Simulation summary

compound	space group	case	functional	remark	result	measured
t-zirconia (100) surface	-	5.4 Å thick	PW91	doubtful: it includes the strain energy of another functional's geometry	γ_surf 1.6 J/m2	ZrO2 (tetragonal, P42/nmc): mean surface energy 0.9 J/m² (powder, nanostructure, surface enthalpy, nanocrystalline, area from XRD crystallite size, oxide melt solution calorimetry)
Co2Ni3Cu2 (11-20) surface	R3m, No. 160	3.7 Å thick	PBE	-	γ_surf 2.1 J/m2	-
CoAg (11-20) surface	P-6m2, No. 187	4.1 Å thick	RPBE	-	E_vac − E_F 3.9 eV	-
W3Mo5N8	Pm	neutral Mo vacancy (site 4 of 5), 32-atom cell	LDA	-	electronic density of states near the Fermi level (within about 0.4 eV) 0.362 states/eV per atom	-
wurtzite beryllium selenide (11-20) surface	-	11.0 Å thick	HSE03	-	calculated direct band gap 3.815 eV	bulk BeSe (zincblende, F-43m): smallest direct gap 5.5 eV (direct gap at zone centre)
ordered GaTe0.5Se0.5	P3m1, No. 156	freestanding sheet, 2 monolayers	HSE06@PBE	doubtful	ionization potential 5.2 eV	-
MgScGaO4 (11-20) surface	R3m, No. 160	8.2 Å thick	PBEsol	-	ionization potential 5.7 eV	-
InGaS2	R3m	sheet, 1 layer	PBE+D3(BJ)	doubtful	ionization potential 6.2 eV	-